The etch step (*O)2SiF2 + CF2(g) → (*O)SiF2-CF2-*O (CF2 inserting into the Si-O back bond) on α-quartz SiO2(0001) with 9.7 × 10¹⁴ F atoms/cm² (1.44 nm² cell) was studied in r²SCAN+rVV10 (remark: charges from the smooth valence density), where its total Bader charge of the atoms that came from the gas (at the transition state) equals -0.18 e and its total Bader charge of the atoms that came from the gas (with the products adsorbed) equals -0.10 e.
The etch step (*N)2(*NH)SiF + H2O(g) → (*N)2SiF(OH)···*NH2 (H2O adding across the Si-N back bond (to *NH); biaxially strained by -2%) on β-Si3N4(0001) with a mixed termination of 6.0 NH2 nm⁻² and 6.0 NH nm⁻² (1.44 nm² cell) was studied in r²SCAN+rVV10 (remark: charges from the smooth valence density), where its total Bader charge of the atoms that came from the gas (at the transition state) equals -0.17 e and its total Bader charge of the atoms that came from the gas (with the products adsorbed) equals -0.30 e.